(100)-oriented As<sub>2</sub>In<sub>3</sub>P surface in Imm2, No. 44, thickness t = 8.5 Å | HSE06 | electron affinity 3.68 eV
ordered SnSSe<sub>0.5</sub>Te<sub>0.5</sub> in P3m1, No. 156, neutral vacancy on the selenium sublattice, 24-site supercell | PBE+D3(BJ) | density of electronic states g(E) within roughly 0.4 eV on either side of the Fermi level 0.278 states/eV per atom
(100)-oriented CdS<sub>2</sub>SeZn<sub>2</sub> surface in Imm2, No. 44, thickness t = 3.9 Å | PBEsol | valence band maximum below the vacuum level 5.81 eV
Ni2Cu5 in C2/m, (100) surface, 8.2 Å film | MACE-MPA-0 (machine-learned potential) | surface energy 1.68 J/m2